DFT results

- orthorhombic SnAl₂ (Immm, No. 71), +1.6% biaxial strain in the (010) plane: DFT (PBE) distance from Al to its farthest first-shell neighbor 3.269 angstrom, lattice strain Δd/d0 of the (010) planes -1.726 %
- Pb2ZrGeO6 (Pmm2): PBE0 calculated lowest direct bandgap 4.134 eV
- monoclinic ZrGe₂Si₃N₈ (Pm, No. 6): MACE-MPA-0 (machine-learned potential) frequency of the lowest Γ-point optical mode (negative values denote imaginary frequencies) 54.85 cm⁻¹
- rhombohedral Ti₄HfCN₄ (R3m, No. 160), -0.75% biaxial strain in the (0001) plane: PET-OMat-S (machine-learned potential) cell volume per atom 10 A^3/atom
- tetragonal BaCuGaP₂ (I-4m2, No. 119): TPSS (remark: doubtful) N(E) within ~0.2 eV of EF 0.098 states/eV per atom
- Ta2WMo2 (Fmmm), +1.6% uniaxial strain along [001], other dimensions held: SCAN N(E) within ~0.2 eV of EF 0.539 states/eV per atom
- trigonal Li₅In₄ (P-3m1, No. 164), +2.4% uniaxial strain along [11-20], other dimensions held: DFT (r2SCAN) N(E) within ~0.2 eV of EF 0.162 states/eV per atom, energy relative to the unstrained structure 2.369 meV/atom, applied uniaxial stress (σ > 0 for tension) 1.997 GPa
- rhombohedral Ti₂Nb₃N₅ (R-3m, No. 166): DFT (r2SCAN) cell volume per atom 10 A^3/atom